Calculated properties

Compound, System, Theory, Remark, Transition level above the valence band top at -2% biaxial strain in the (001) plane in the most favourable orientation (0/-1) [eV]
Si, "N-Sn pair (NSi–SnSi), energetically preferred configuration in each charge state", HSE06, it may have changed its form, 0.732